Lu2Ti4O11 in C2/c, oxygen monovacancy, site 8f at 0.13 0.2 0.95 | r2SCAN with HSE06 band edges (remark: further charges may be stable) | no. of unpaired e⁻ (charge +2): 0.00 | no. of unpaired e⁻ (charge +1): 1 | no. of unpaired e⁻ (charge 0): 0.00
ZnRhF5 in C2/c, zinc monovacancy | r2SCAN with HSE06 band edges (remark: further charges may be stable) | no. of unpaired e⁻ (charge 0): 2 | no. of unpaired e⁻ (charge -1): 1 | no. of unpaired e⁻ (charge -2): 0.00
orthorhombic perovskite YGaO3, gallium-site magnesium | r2SCAN with HSE06 band edges | no. of unpaired e⁻ (charge +1): 0.00 | no. of unpaired e⁻ (charge 0): 1 | no. of unpaired e⁻ (charge -1): 0.00
alpha-SrSiO3, oxygen-site nitrogen, site 8f at 0.11 0.31 0.75 | r2SCAN with HSE06 band edges (remark: further charges may be stable) | no. of unpaired e⁻ (charge 0): 1 | no. of unpaired e⁻ (charge -1): 0.00
CdPtGeO5 in C2/c, cadmium-site lithium | r2SCAN with HSE06 band edges (remark: further charges may be stable) | no. of unpaired e⁻ (charge 0): 1 | no. of unpaired e⁻ (charge -1): 0.00
Hf2(CN2)N2 in P-3m1, nitrogen-site silicon, site 2c at 0 0 0.15 | r2SCAN with HSE06 band edges (remark: further charges may be stable) | no. of unpaired e⁻ (charge +3): 0.00 | no. of unpaired e⁻ (charge +1): 0.00 | no. of unpaired e⁻ (charge 0): 1 | no. of unpaired e⁻ (charge -1): 0.00
Cu3TaTe4 in P-43m, tellurium-site nitrogen | r2SCAN+rVV10 with HSE06 band edges | no. of unpaired e⁻ (charge 0): 1 | no. of unpaired e⁻ (charge -1): 0.00
MgAl2S4 in R-3m, sulfur-site nitrogen, site 6c at 0 0 0.12 | r2SCAN+rVV10 with HSE06 band edges (remark: further charges may be stable) | no. of unpaired e⁻ (charge 0): 1 | no. of unpaired e⁻ (charge -1): 0.00